Computed values

180° ferroelectric domain wall parallel to (010) in the polar orthorhombic (Pca2_1) phase of HfO2, with the tetragonal pattern reversed and the polar layers in register, which is locally Pbca, at -1% biaxial strain across the polar axis | HSE06 on r2SCAN+rVV10 geometries (remark: not checked against measurements) | σDW: -39 mJ/m² | barrier per unit wall area for the whole wall to advance one step, oxygen through the cation plane: 258.2 mJ/m²
180° ferroelectric domain wall parallel to (010) in the polar orthorhombic (Pca2_1) phase of Hf0.5Zr0.5O2, with the tetragonal pattern kept and the polar layers in register, cations ordered in planes that alternate along b | LDA on r2SCAN+rVV10 geometries (remark: not checked against measurements) | σDW: 394.4 mJ/m² | energy barrier for collective wall migration by one step (O remains in its cation tetrahedron): 39.6 mJ/m²
180° ferroelectric domain wall parallel to (100) in the polar orthorhombic (Pca2_1) phase of ZrO2, with the tetragonal pattern reversed and the polar layers in register | PBEsol (remark: not checked against measurements) | σDW: 247.2 mJ/m² | energy barrier for collective wall migration by one step (O remains in its cation tetrahedron): 802.2 mJ/m² | polarisation jump ΔP across the wall, oxygen not leaving its cation tetrahedron: 108.8 μC/cm²
the 180° domain wall on (21-30) in wurtzite BN, an IDB* with a kink every 2½ cells, whose step moves those kinks | LDA on r2SCAN+rVV10 geometries (remark: not checked against measurements) | σDW: 983.3 mJ/m² | areal energy barrier for rigid domain-wall motion by one step: 646.8 mJ/m²